Computed values

lanthanum- and silicon-doped Pca2_1 HfO2 with the two dopants on 12.5% and 6.25% of the cation sites respectively and 3.12% of the O sites vacant for charge compensation, cell and ions relaxed to zero stress, single Hf26La4Si2O62 SQS cell, single-domain state, 1 along the long axis, 3 along P measured from the fluorite phase by r2SCAN+rVV10 (remark: not checked against measurements) => piezoelectric constant d33 -2.2 pm/V, piezoelectric constant d31 -0.3 pm/V, piezoelectric constant d32 0.0 pm/V, piezoelectric constant d15 15.1 pm/V, piezoelectric constant d24 41.0 pm/V, piezoelectric constant d33,f of a clamped film (along c) -2.28 pm/V
α-cristobalite SiO2(101) with 4.9 single silanols per nm², band of the Si-O stretch of O bonded to Hf and Si (mixed with the Hf-O stretch of O bonded to Hf and Si; one mode per cell) at the reacting site after the step O-Hf(C5H5)2Cl* + H2O → O-Hf(C5H5)2(OH)* + HCl (earlier: HfCp2Cl2 binds at O-H and loses Cl as HCl), 1.6 nm² cell by r2SCAN+rVV10 (remark: such values missed their lab check in r2SCAN+rVV10; the product may have lower forms) => harmonic wavenumber 1073 cm-1, harmonic wavenumber with D in place of H 1073 cm-1
anatase (TiO2), Co_{Ti}, charge -1, spin 2, about Cs symmetry, nucleus: O with 1 Co at 1.88 Å and 2 Ti at 1.92 to 1.97 Å, 1.88 Å from the atom with the most spin by hybrid DFT (HSE06) => isotropic ¹⁷O hyperfine coupling a -20.0 MHz, axial ¹⁷O hyperfine coupling b (A∥ = a + 2b) -3.33 MHz, quadrupole coupling eQVzz/h of ¹⁷O -2.31 MHz, field-gradient asymmetry η 0.25, net spin on the atom (in its Voronoi cell) 0.172 electrons, net s spin on the atom (in its PAW sphere) 0.010 electrons
SiH4 adsorbed on Si-terminated MnP-type RhSi(011) (axes b < a < c) precovered with 4.4 PF3 per nm², surface cell area 1.58 nm² by RPBE//rev-vdW-DF2 (remark: the same calculation in rev-vdW-DF2 missed its lab check on clean surfaces; an adsorbed state may be short-lived; it may split as it lands) => adsorption energy (negative if bound) 0.13 eV
ReAl6 (Cmcm, #63), Re_{i} by RPBE + transition-state theory with r2SCAN vibrations (remark: the same calculation in r2SCAN missed its lab check on diffusion in compounds; a lower path may exist) => log10 of the defect's own diffusion coefficient in cm²/s at 300 °C (along a) -13.6
exit-channel complex of the gas-phase NbH2F3 + AlH3 → NbH3F2 + AlH2F ligand exchange, singlet state by r2SCAN-D4//ωB97X-D3(BJ) (remark: not checked against measurements) => enthalpy at 298 K relative to the separated reactants -163.0 kJ/mol
prereaction complex for gas-phase formation of Ir(CH3O)2F4 and HF from Ir(CH3O)F5 and CH3OH by protonolysis, quartet state by PW6B95-D3(BJ)//ωB97X-D3(BJ) (remark: not checked against measurements; strong spin-orbit coupling is left out) => enthalpy at 298 K relative to the separated reactants -17.4 kJ/mol
oxidation of SiH2(SiH3)-SiH3 (a cluster analogue of silicon) at its Si-Si linkage by H2O2 plus HCl in aqueous media, extra explicit H2O: 3, etchant: 1 M and preassociated, oxidation: single-step by r2SCAN-D4/SMD//B3LYP-D4 (remark: this method missed its lab check; another saddle is lower in this method) => Gibbs energy barrier at 25 °C (largest rise from the reactants or any minimum reached first) 100.6 kJ/mol, log10 of the Eyring rate per bond in s⁻¹ (25 °C, 1 mol/L of preassociated etchant) -4.8
pristine W(110), band of the antisymmetric C-H stretch of CH3 bonded to N (mixed with the C-H stretch of CH3 bonded to Si and W; 2 modes per cell) at the reacting site after the step SiMe3(NMe2) → SiMe3* + NMe2*, cell area 1.1 nm² by DFT-PBEsol (remark: the product may have lower forms) => mean length of the stretching bonds 1.109 Å
C (Fd-3m, #227), Ni_{C}, q = +2, without phonon-carrier scattering by PBEsol (partly with r2SCAN force constants) + T-matrix and Boltzmann transport (remark: the same calculation in r2SCAN missed its lab check on dopants that give free carriers; from a small supercell, whose images affect the defect strongly) => lattice thermal conductivity at 300 K (1e17 defects/cm³) 2290 W/(m K), lattice thermal conductivity at 300 K (1e18 defects/cm³) 2160 W/(m K), lattice thermal conductivity at 300 K (1e19 defects/cm³) 1570 W/(m K), lattice thermal conductivity at 300 K (1e20 defects/cm³) 604 W/(m K)
reaction Ni(dmap)2(g) + 2 Al(CH3)3(g) + H2(g) → Ni(s) + 2 Al(dmap)(CH3)2(g) + 2 CH4(g), dmap: 1-dimethylamino-2-propoxide by RPBE//rev-vdW-DF2 (remark: this method missed its lab check, putting depositions too far uphill) => electronic reaction energy -5.18 eV, reaction free energy with each gas at 1 bar (200 °C) -4.70 eV, reaction free energy with each gas at 1 bar (300 °C) -4.65 eV, reaction free energy with each gas at 1 bar (400 °C) -4.59 eV
ZrHfO4 (Pc, #7), (H_{i} + H_{i}) complex, polar orthorhombic phase, Hf and Zr in alternate (001) planes, charge -2, C1 symmetry, local vibrational mode: the highest of 6 by DFT (r2SCAN) => share of the mode's kinetic energy (on the defect's H with the shorter distance to its nearest Zr) 0.96
bare Pt(111) surface, O atom (bonded to Ru) of intact adsorbed RuO4, adsorbed at a surface density of 0.94 × 10¹⁴ per cm² by r2SCAN+rVV10 => bond length O-Ru 1.68 Å, height above the adsorbate-free surface's top heavy atom 4.4 Å
Si2Cl6* → 2 SiCl3* reaction on silicon-terminated CoSi2(111) carrying a 3.6 nm⁻² CO precoverage, surface cell area 1.12 nm² by r2SCAN+rVV10//rev-vdW-DF2 (remark: the same calculation in rev-vdW-DF2 missed its lab check on clean surfaces' barriers; only an estimate, as no saddle converged) => activation barrier from the adsorbed reactant 1.39 eV, energy of the transition state relative to the gas-phase reactant 0.75 eV
SiC (F-43m, #216), Mo substituting for Si at the C core of a 90° Shockley partial, Burgers vector 1/6⟨112⟩, line along ⟨110⟩, glide plane (111), core structure: glide set, with the double-period reconstruction, one defect per 12.3 Å of line by HSE06 on r2SCAN geometries (remark: the same calculation in r2SCAN missed its lab check in Si) => binding energy to the dislocation (positive if they attract, Fermi level at mid-gap, charge 0 at the core and +1 in the bulk) 1.30 eV, binding energy to the dislocation (positive if they attract, charge +1) 1.13 eV, binding energy to the dislocation (positive if they attract, charge 0) 1.45 eV
excess Mo atom in non-crystalline TiSi2O6, charge state +2, averaged over cells by PBEsol on r2SCAN geometries (remark: not checked against measurements; a learned potential made the glass; an electronic state is unsure) => barrier to migrate 10 Å from its lowest site 2.39 eV